[PET-OMat-S (machine-learned potential)] MnSe (R-3m), Ga-on-Mn substitution, 1/14 substitution: substitution energy = -0.13 eV
[r2SCAN] CoTiSi (P31m), As-on-Si substitution (next to 3 Co and 6 Ti), 1/9 substitution (remark: doubtful): substitution energy = -0.28 eV
[r2SCAN+rVV10] boehmite (HAlO2) (Cmc2_1), isolated sheet, number of layers: 1: electron affinity = 1.01 eV
[revPBE] W3Ag (Fm-3m): formation energy = 0.69 eV per atom
[PBE+D4] CdMg3I8, isolated sheet: electron affinity = 3.99 eV
[PBE] Ba2LaTaO6 (R-3), N substituting for O, 16.7% N: calculated widest gap near the Fermi level = 2.081 eV, calculated gap between filled and empty levels = 0.061 eV
[SCAN] Al8Te2Se3S3 (Cm), isolated sheet, 2 layers thick (remark: doubtful): ionization energy = 5.39 eV
[PBEsol] MoWTe4, isolated sheet: work function = 4.43 eV
[PBEsol] Cu3SbSe4 (I-42m), Sn-on-Sb substitution, 1/4 substitution: substitution energy = -0.90 eV
[r2SCAN] AlMnSc2C (P4/mmm): density of states within about 0.4 eV of the Fermi level = 0.358 states/eV per atom
[Stillinger-Weber (force field)] Cd4Se3S (P-43m): volume = 27.0 Å³ per atom
[PBE+D3] BiSbSeTe2 (P21/m), sheet, 1 layer: electron effective mass = 0.10 electron masses
[PBE] CdCsF3 (R-3m), Ba-on-Cs substitution, biaxially strained by +3% in the ordered crystal's own (111) plane, 1 out of 8: lattice constant a = 6.640 Å, lattice constant c = 7.716 Å, mean distance from the doped site to its 12 nearest neighbours = 3.024 Å, change in volume per atom = 0.403 %
[PBE] Ta2O5 (Cmmm), (010) surface, 6.6 Å film: ionization energy = 5.62 eV
[SevenNet-0 (machine-learned potential)] ilmenite SnCdO3: elastic constant C44 = 27.96 GPa, Poisson's ratio (Hill average) = 0.365, longitudinal speed of sound in a polycrystal = 5.213 km/s, transverse speed of sound in a polycrystal = 2.404 km/s, elastic Debye temperature = 337.8 K; vs measured: SnCdO3 (perovskite structure, Pnma): longitudinal speed of sound 6.33 km/s (polycrystal), transverse speed of sound 3.38 km/s (polycrystal)
[PET-MAD-S 1.6 (machine-learned potential)] W2MoN3 (R32): formation energy = -0.27 eV per atom
[WC] zinc-blende MgTe: electron effective mass = 0.16 electron masses
[PBE+D3(BJ)] TaSSe (R3m), sheet, 4 layers: density of states within about 0.2 eV of the Fermi level = 0.757 states/eV per atom
[PET-OMat-S (machine-learned potential)] ZnMgO2 (P3m1), (11-20) surface, d_slab = 9.8 Å: surface energy = 1.12 J/m²
[LDA] Sn3CuO4 (P4mm), neutral Cu vacancy, 32-atom cell, from the pure elements (remark: doubtful: it includes the strain energy of another functional's geometry): formation energy = 1.02 eV
[PBE+D3(BJ)] In2O2ClBr (Pmm2): volume = 20.6 Å³ per atom
[PBEsol] Ge2BiSbTe5 (Cm) (remark: doubtful: the gap is so narrow that the bands may be crossed or inverted): calculated band gap = 0.13 eV
[PBEsol] ZrNbW2N4 (Pmm2), neutral H interstitial, 32-atom cell: largest shift of a host atom = 0.075 Å
[optB88-vdW] cuprite-type Ag2O (Pn-3m), neutral O vacancy, supercell size: 48 atoms, chemical potential limit: Ag-rich (remark: doubtful: it includes the strain energy of another functional's geometry): formation energy = -0.81 eV